First-principles data

formula  symmetry  system  method  remark  result
zinc-blende InP  F-43m  point defect P_i, spin magnetic moments of 0 and 1 μB in charge states +3 and +2, respectively  HISS  one charge is never the lowest (negative U); this method missed its lab check  E(+3/+2) - E_VBM 0.32 eV; E_CBM - E(+3/+2) 1.41 eV
Ag_i in amorphous Ga2O3  -  ensemble mean over amorphous models, lowest-energy site in each  DD-PBE0 on r²SCAN geometries  not checked against measurements; a learned potential made the glass  E(+2/+1) - E_VBM 1.52 eV